{"formula": "tetragonal ThAuSb", "sg": "P4/nmm, tetragonal", "xc": "r2SCAN meta-GGA", "crystallographic density D_x [g cm⁻³]": 11.09, "cohesive energy [eV atom⁻¹]": 4.78, "DOS at E_F [per eV per atom]": 0.19}
{"formula": "tetragonal Li4NpO5", "sg": "I4/m, tetragonal", "xc": "r2SCAN meta-GGA", "formation energy [eV atom⁻¹]": -2.63}
{"formula": "orthorhombic Ag2Pb3Bi", "sg": "Fmm2, orthorhombic", "xc": "linear response in PBEsol", "electron-phonon interaction constant λ": 0.81}
{"formula": "tetragonal SrCdBi2", "sg": "I4/mmm, tetragonal", "xc": "r2SCAN meta-GGA", "crystallographic density D_x [g cm⁻³]": 8.07, "decomposition energy ΔE_d (compound minus competing phases) [meV per atom]": -4, "cohesive energy [eV atom⁻¹]": 2.44, "DOS at E_F [per eV per atom]": 0.21, "lab value": "density 8.35 g/cm³ (SrZnBi2 type, single crystal, X-ray density, X-ray diffraction)"}
{"formula": "hexagonal KSr2Cu2Cl2", "sg": "P-6m2, hexagonal", "xc": "GGA-PBEsol", "electrical resistivity due to phonon scattering at 300 K along the least resistive direction [μΩ·cm]": 16.17, "maximum-to-minimum directional resistivity ratio": 109.72, "phonon contribution to the electrical resistivity at 77 K (Ziman formula) [μΩ·cm]": 4.70, "temperature coefficient of the phonon-limited resistivity at 300 K [% per K]": 0.35, "Drude scattering time τ at 300 K [fs]": 19.4, "ħω_p (PBEsol) [eV]": 3.24}
{"formula": "CaPd3", "sg": "Pm-3m", "xc": "anisotropic Eliashberg theory in PBEsol", "superconducting critical temperature T_c (anisotropic Migdal–Eliashberg) [K]": 0.0}
{"formula": "trigonal BaInSn", "sg": "P3m1, trigonal", "xc": "r2SCAN meta-GGA", "formation energy [eV atom⁻¹]": -0.67}
{"formula": "CaHAsO4", "sg": "P1", "xc": "r2SCAN meta-GGA", "static dielectric constant": 8.8}
{"formula": "hexagonal BaLaAgCl6", "sg": "P-6, hexagonal", "xc": "GGA-PBEsol", "volume per atom [Å3/atom]": 25.0}
{"formula": "monoclinic Li4HfTe4", "sg": "P2/m, monoclinic", "xc": "r2SCAN, of the electrons alone", "refractive index (RI)": 2.729, "optical birefringence": 0.684}
{"formula": "Ac2Ni2Br", "sg": "P-6m2", "xc": "r2SCAN+rVV10", "crystallographic density D_x [g cm⁻³]": 8.18, "decomposition energy ΔE_d (compound minus competing phases) [meV per atom]": -63, "cohesive energy [eV atom⁻¹]": 4.64, "DOS at E_F [per eV per atom]": 0.78}
{"formula": "TaOsPt4Si", "sg": "P4/mmm", "xc": "r2SCAN meta-GGA", "crystallographic density D_x [g cm⁻³]": 18.24, "decomposition energy ΔE_d (compound minus competing phases) [meV per atom]": 39, "cohesive energy [eV atom⁻¹]": 6.85, "DOS at E_F [per eV per atom]": 0.59}
{"formula": "La2Pt2Al", "sg": "Immm", "xc": "r2SCAN meta-GGA", "formation energy [eV atom⁻¹]": -1.11}
{"formula": "monoclinic Na3TaO4", "sg": "P2/c, monoclinic", "xc": "r2SCAN meta-GGA", "net magnetic moment μ [Bohr magnetons per atom]": 0.00}
{"formula": "tetragonal YPd2Ge2", "sg": "I4/mmm, tetragonal", "xc": "r2SCAN meta-GGA", "crystallographic density D_x [g cm⁻³]": 8.15, "decomposition energy ΔE_d (compound minus competing phases) [meV per atom]": -22, "cohesive energy [eV atom⁻¹]": 4.85, "DOS at E_F [per eV per atom]": 0.47}
{"formula": "tetragonal LiAcSb2S", "sg": "P4/nmm, tetragonal", "xc": "r2SCAN+rVV10", "formation energy [eV atom⁻¹]": -1.29}